Simulation summary

- amorphous SiO2 with 4.1 OH per nm², MoCl5 adsorbed on a full inhibitor layer of 1,3-diisopropylimidazol-2-ylidene (bound by IiPr + H* → C9H17N2*; 0.7 per nm²), 1.45 nm² cell: HSE06-D3(BJ)//r2SCAN+rVV10 (remark: not checked against measurements; includes a rearrangement of the surface; one patch of a glass that a learned potential made; the slab has a lower form) molecular adsorption energy (negative if bound) -2.32 eV
- clean (0001) surface of ruthenium, bis(cyclopentadienyl)ruthenium adsorbed on a full inhibitor layer of aniline (bound by aniline → C6H6N* + ½ H2; 1.9 per nm²), less one molecule per cell,, 1.57 nm² cell: optB88-vdW//r2SCAN+rVV10 (remark: not checked against measurements) molecular adsorption energy (negative if bound) -1.96 eV
- amorphous Si3N4 film surface with NH2 and NH site densities of 4.3 and 4.3 nm⁻², respectively, trihydrido(trimethylamine)aluminium adsorbed, 1.16 nm² cell: optB88-vdW//r2SCAN+rVV10 (remark: not checked against measurements; one patch of a glass that a learned potential made; the slab has a lower form) molecular adsorption energy (negative if bound) -1.15 eV
- amorphous Al2O3 with 7.2 OH/nm², tricarbonyl(cycloheptatriene)molybdenum adsorbed on a full inhibitor layer of bis(dimethylamino)dimethylsilane (bound by SiMe2(NMe2)2 + H* → SiC4H12N* + C2H7N; 1.8 per nm²), less one molecule per cell,, 1.11 nm² cell: rev-vdW-DF2//r2SCAN+rVV10 (remark: not checked against measurements; includes a rearrangement of the surface; one patch of a glass that a learned potential made; the slab has a lower form) molecular adsorption energy (negative if bound) -0.87 eV
- amorphous HfO2 with 6.7 OH per nm², (cyclopentadienyl)tris(dimethylamido)hafnium adsorbed on a full inhibitor layer of iodoethane (bound by EtI → C2H5* + I*; 1.7 per nm²), less one molecule per cell,, 1.19 nm² cell: r2SCAN+rVV10 (remark: not checked against measurements; one patch of a glass that a learned potential made) molecular adsorption energy (negative if bound) -1.36 eV
- bare TiN(100), HfI4 adsorbed, 1.16 nm² cell: optB88-vdW//r2SCAN+rVV10 (remark: not checked against measurements) molecular adsorption energy (negative if bound) -3.59 eV
- clean (110) surface of tungsten, HCOOH adsorbed, 1.13 nm² cell: rev-vdW-DF2//r2SCAN+rVV10 (remark: this method missed its lab check on desorption) molecular adsorption energy (negative if bound) -1.79 eV
- clean (110) surface of molybdenum, MoCl5 adsorbed on a full inhibitor layer of benzaldehyde (bound by benzaldehyde → C7H5O* + ½ H2; 2.0 per nm²), 1.54 nm² cell: optB88-vdW//r2SCAN+rVV10 (remark: not checked against measurements) molecular adsorption energy (negative if bound) -2.43 eV
- Si(100)-(2×1), with one H on each dimer atom, (1,3-cyclohexadiene)(p-cymene)ruthenium adsorbed, 1.18 nm² cell: optB88-vdW//r2SCAN+rVV10 (remark: not checked against measurements; crowded by its periodic images) molecular adsorption energy (negative if bound) -1.02 eV